When Ti3Ir2NiAl3 [P-62m] is calculated with WC, the density of states within about 0.2 eV of the Fermi level is 0.375 states/eV per atom. When CdZn₈ [I4/mmm] is calculated with DFT (r2SCAN), the density of states within about 0.2 eV of the Fermi level is 0.312 states/eV per atom. We ran MS0 on Fe2MnPd [Cmmm] (remark: not the ground state) and found that its density of states within about 0.2 eV of the Fermi level is 0.779 states/eV per atom, its mean Fermi velocity is 3.320 10⁵ m/s, its spin polarisation near the Fermi level is -61.79 % and its largest spin moment on one atom is 3.735 μB. When LaScCu₂ [Fm3̄m] is calculated with vdW-DF3-opt1, the density of states within about 0.2 eV of the Fermi level is 0.916 states/eV per atom. We ran hybrid DFT (HSE06) on Sc₂Te [I4/mmm] and found that its density of states within about 0.2 eV of the Fermi level is 0.746 states/eV per atom, its shear modulus (Hill average) is 35.70 GPa, its Young's modulus (Hill average) is 92.77 GPa, its elastic constant C11 is 111.8 GPa, its elastic constant C12 is 68.54 GPa and its elastic constant C13 is 49.30 GPa. When BaSrZn4 [Immm] is calculated with r²SCAN+rVV10, the density of states within about 0.2 eV of the Fermi level is 0.716 states/eV per atom. When VZn3Cu2 [P4/mmm] is calculated with DFT (LDA), the density of states within about 0.2 eV of the Fermi level is 0.426 states/eV per atom. When infinite-layer SrCuO₂ [P4/mmm] ((001) in-plane biaxial strain of -1.6%) is calculated with DFT (LDA), the density of states within about 0.2 eV of the Fermi level is 0.162 states/eV per atom, the mean Fermi velocity is 7.180 10⁵ m/s, the energy relative to the unstrained cell is 8.522 meV/atom and the mean in-plane stress, positive in tension is -7.047 GPa. We ran r²SCAN+SOC on Au2In2PdSb [R3m] and found that its density of states within about 0.2 eV of the Fermi level is 0.400 states/eV per atom. When AuPt₃ [Pmmm] is calculated with PBEsol+SOC, the density of states within about 0.2 eV of the Fermi level is 1.193 states/eV per atom and the mean Fermi velocity is 3.054 10⁵ m/s. We ran hybrid DFT (HSE06) on Ti₂VMoN₂ [Imm2] and found that its density of states within about 0.2 eV of the Fermi level is 0.438 states/eV per atom. When LaPtGe2Sn [I4mm] is calculated with DFT (r2SCAN), the density of states within about 0.2 eV of the Fermi level is 0.269 states/eV per atom.